Computed values

| crystal | space group | method | remark | ΔH$_f$ [eV/atom] |
|---|---|---|---|---|
| Ni$_2$PdCo$_2$ | R3m | vdW-DF2 | doubtful: it includes the strain energy of another functional's geometry | 0.19 |
| AuAgSn2 | P21/m | BEEF-vdW | doubtful: it includes the strain energy of another functional's geometry | 0.01 |
| Ga$_3$In$_3$Fe$_2$Sc$_8$ | I4/mmm | r2SCAN+rVV10 | - | -0.44 |
| GaLiO$_2$ | I$\bar{4}$2d | r2SCAN+D3(BJ)-ATM | - | -2.23 |
| Ni$_6$PdCo$_3$ | P2$_1$/m | DFT-PBEsol | - | 0.01 |
| ZrHfSn$_2$S$_6$ | Pmc2$_1$ | PET-OMAD-S (machine-learned potential) | - | -1.17 |
| GeBiTe$_3$ | P$\bar{3}$1m | rMS-RPBEl | doubtful: it includes the strain energy of another functional's geometry | -0.16 |
| GaAlAg$_2$Te$_4$ | Pc | DFT-PBEsol | - | -0.20 |
| Ge5Te6 | C2/m | r2SCAN+rVV10+SOC | doubtful: it includes the strain energy of another functional's geometry | 0.00 |
| TiNaK$_2$OF$_5$ | I4mm | DFT (r2SCAN) | - | -3.31 |
| Ti5CuNi2 | I4/mmm | DFT (r2SCAN) | - | -0.11 |
| Al$_2$In$_6$Sb$_5$PAs$_2$ | Imm2 | vdW-DF3-opt2 | doubtful: it includes the strain energy of another functional's geometry | -0.13 |